Computed values

| compound | space group | measured | theory | result |
|---|---|---|---|---|
| SrB4O7 | Pmn21 | - | Boltzmann equation in the hybrid HSE06 | relative coherence contribution to the lattice thermal conductivity at room temperature (BTE, HSE06) 3.38 %; average phonon linewidth as a percentage of frequency at room temperature from a BTE calculation at the HSE06 level 0.81 %; orientationally averaged κph at room temperature from the BTE with HSE06 force constants 12.82 W/m·K; directionally averaged HSE06 κL at room temperature with 20 nm grains 5.27 W/m·K |
| half-Heusler BiNiY | - | - | Boltzmann equation in the hybrid HSE06 | relative coherence contribution to the lattice thermal conductivity at room temperature (BTE, HSE06) 0.85 %; HSE06 Boltzmann-transport lattice thermal conductivity anisotropy (highest/lowest direction) at room temperature 1.00; phonon thermal conductivity κph in the direction where it is lowest, from the Boltzmann equation with HSE06 at room temperature 7.65 W/m·K; average phonon linewidth as a percentage of frequency at room temperature from a BTE calculation at the HSE06 level 0.72 %; orientation-averaged phonon thermal conductivity at room temperature calculated with the HSE06 hybrid functional 7.65 W/m·K |
| Cd4SeS3 | R3m | - | Boltzmann equation in the hybrid HSE06 | relative coherence contribution to the lattice thermal conductivity at room temperature (BTE, HSE06) 2.00 %; HSE06 Boltzmann-transport lattice thermal conductivity anisotropy (highest/lowest direction) at room temperature 1.09; phonon thermal conductivity κph in the direction where it is lowest, from the Boltzmann equation with HSE06 at room temperature 9.33 W/m·K; mean relative phonon linewidth at room temperature (HSE06) 1.5 %; orientationally averaged κph at room temperature from the BTE with HSE06 force constants 9.90 W/m·K |
| double perovskite Ba2NiO6W | - | - | Boltzmann equation in the hybrid HSE06 | relative coherence contribution to the lattice thermal conductivity at room temperature (BTE, HSE06) 5.12 %; average phonon linewidth as a percentage of frequency at room temperature from a BTE calculation at the HSE06 level 1.48 % |
| Sc2TiO5 | Pnma | - | Boltzmann equation in the hybrid HSE06 | relative coherence contribution to the lattice thermal conductivity at room temperature (BTE, HSE06) 14.96 %; HSE06 Boltzmann-transport lattice thermal conductivity anisotropy (highest/lowest direction) at room temperature 1.36; phonon thermal conductivity κph in the direction where it is lowest, from the Boltzmann equation with HSE06 at room temperature 5.38 W/m·K; average phonon linewidth as a percentage of frequency at room temperature from a BTE calculation at the HSE06 level 2.12 %; orientation-averaged phonon thermal conductivity at room temperature calculated with the HSE06 hybrid functional 6.28 W/m·K |
| CuS4Y5 | C2/m, #12 | - | Boltzmann equation in the hybrid HSE06 | relative coherence contribution to the lattice thermal conductivity at room temperature (BTE, HSE06) 1.19 %; average phonon linewidth as a percentage of frequency at room temperature from a BTE calculation at the HSE06 level 0.81 % |
| Al3O7P | R3m, #160 | - | Boltzmann equation in the hybrid HSE06 | relative coherence contribution to the lattice thermal conductivity at room temperature (BTE, HSE06) 3.08 %; HSE06 Boltzmann-transport lattice thermal conductivity anisotropy (highest/lowest direction) at room temperature 1.01; phonon thermal conductivity κph at room temperature in the direction of poorest heat conduction, calculated with HSE06 13.96 W/m·K; average phonon linewidth as a percentage of frequency at room temperature from a BTE calculation at the HSE06 level 1.27 %; orientationally averaged κph at room temperature from the BTE with HSE06 force constants 14.04 W/m·K |
| CaWO4 | I41/a | thermal conductivity = 4.6 W/(m K) (single crystal) | Boltzmann equation in the hybrid HSE06 | relative coherence contribution to the lattice thermal conductivity at room temperature (BTE, HSE06) 14.65 %; HSE06 Boltzmann-transport lattice thermal conductivity anisotropy (highest/lowest direction) at room temperature 1.05; phonon thermal conductivity κph in the direction where it is lowest, from the Boltzmann equation with HSE06 at room temperature 2.30 W/m·K; average phonon linewidth as a percentage of frequency at room temperature from a BTE calculation at the HSE06 level 3.17 %; orientation-averaged phonon thermal conductivity at room temperature calculated with the HSE06 hybrid functional 2.37 W/m·K |
| BaTe3 | P-42_1m, #113 | - | Boltzmann equation in the hybrid HSE06 | relative coherence contribution to the lattice thermal conductivity at room temperature (BTE, HSE06) 13.42 %; HSE06 anisotropy ratio (max/min) of the lattice thermal conductivity at room temperature 1.12; phonon thermal conductivity κph at room temperature in the direction of poorest heat conduction, calculated with HSE06 0.59 W/m·K; mean relative phonon linewidth at room temperature (HSE06) 3.7 %; orientationally averaged κph at room temperature from the BTE with HSE06 force constants 0.61 W/m·K |
| BeCd3Se4 | I-42m, #121 | - | Boltzmann equation in the hybrid HSE06 | relative coherence contribution to the lattice thermal conductivity at room temperature (BTE, HSE06) 1.72 %; HSE06 Boltzmann-transport lattice thermal conductivity anisotropy (highest/lowest direction) at room temperature 1.10; phonon thermal conductivity κph in the direction where it is lowest, from the Boltzmann equation with HSE06 at room temperature 5.32 W/m·K; average phonon linewidth as a percentage of frequency at room temperature from a BTE calculation at the HSE06 level 1.00 %; orientation-averaged phonon thermal conductivity at room temperature calculated with the HSE06 hybrid functional 5.66 W/m·K |
| As2O9Zr2 | C2/m, #12 | - | Boltzmann equation in the hybrid HSE06 | relative coherence contribution to the lattice thermal conductivity at room temperature (BTE, HSE06) 9.31 %; HSE06 Boltzmann-transport lattice thermal conductivity anisotropy (highest/lowest direction) at room temperature 2.11; phonon thermal conductivity κph in the direction where it is lowest, from the Boltzmann equation with HSE06 at room temperature 3.27 W/m·K; average phonon linewidth as a percentage of frequency at room temperature from a BTE calculation at the HSE06 level 2.15 %; orientation-averaged phonon thermal conductivity at room temperature calculated with the HSE06 hybrid functional 4.99 W/m·K |
| Mo8O10Zn | I4_1md, #109 | - | Boltzmann equation in the hybrid HSE06 | relative coherence contribution to the lattice thermal conductivity at room temperature (BTE, HSE06) 3.53 %; average phonon linewidth as a percentage of frequency at room temperature from a BTE calculation at the HSE06 level 0.72 % |
| HfO6Si2 | C2/c, #15 | - | Boltzmann equation in the hybrid HSE06 | relative coherence contribution to the lattice thermal conductivity at room temperature (BTE, HSE06) 2.56 %; HSE06 Boltzmann-transport lattice thermal conductivity anisotropy (highest/lowest direction) at room temperature 1.56; phonon thermal conductivity κph in the direction where it is lowest, from the Boltzmann equation with HSE06 at room temperature 9.16 W/m·K; average phonon linewidth as a percentage of frequency at room temperature from a BTE calculation at the HSE06 level 1.07 %; orientationally averaged κph at room temperature from the BTE with HSE06 force constants 11.31 W/m·K; directionally averaged HSE06 κL at room temperature with 20 nm grains 4.21 W/m·K |
| ZnGa4As4S | R3m | - | Boltzmann equation in the hybrid HSE06 | relative coherence contribution to the lattice thermal conductivity at room temperature (BTE, HSE06) 1.00 %; HSE06 Boltzmann-transport lattice thermal conductivity anisotropy (highest/lowest direction) at room temperature 1.31; phonon thermal conductivity κph in the direction where it is lowest, from the Boltzmann equation with HSE06 at room temperature 16.83 W/m·K; average phonon linewidth as a percentage of frequency at room temperature from a BTE calculation at the HSE06 level 1.00 %; orientation-averaged phonon thermal conductivity at room temperature calculated with the HSE06 hybrid functional 20.3 W/m·K |
| O6PdSr4 | R-3c, #167 | - | Boltzmann equation in the hybrid HSE06 | relative coherence contribution to the lattice thermal conductivity at room temperature (BTE, HSE06) 12.29 %; HSE06 Boltzmann-transport lattice thermal conductivity anisotropy (highest/lowest direction) at room temperature 1.25; phonon thermal conductivity κph in the direction where it is lowest, from the Boltzmann equation with HSE06 at room temperature 3.14 W/m·K; average phonon linewidth as a percentage of frequency at room temperature from a BTE calculation at the HSE06 level 2.02 %; orientation-averaged phonon thermal conductivity at room temperature calculated with the HSE06 hybrid functional 3.4 W/m·K |
| Ca2SF2 | P-3m1 | - | Boltzmann equation in the hybrid HSE06 | relative coherence contribution to the lattice thermal conductivity at room temperature (BTE, HSE06) 6.19 %; HSE06 anisotropy ratio (max/min) of the lattice thermal conductivity at room temperature 1.29; phonon thermal conductivity κph at room temperature in the direction of poorest heat conduction, calculated with HSE06 4.71 W/m·K; mean relative phonon linewidth at room temperature (HSE06) 3.0 %; orientationally averaged κph at room temperature from the BTE with HSE06 force constants 5.16 W/m·K |